rutile VO2 (P42/mnm) was studied in r²SCAN, where its E_f equals -2.62 eV per atom. Experimentally, it has a formation enthalpy of -713 kJ/mol (tetragonal).
Within PBE, GeSc2Te4 (I-4m2) is found to have an E_f of -0.82 eV per atom.
Within MACE-MPA-0 (machine-learned potential), Ga3P2As (C2221) is found to have an E_f of -0.41 eV per atom.
PtNiCu3 (P3m1) was studied in SCAN (remark: doubtful: it includes the strain energy of another functional's geometry), where its E_f equals 0.14 eV per atom.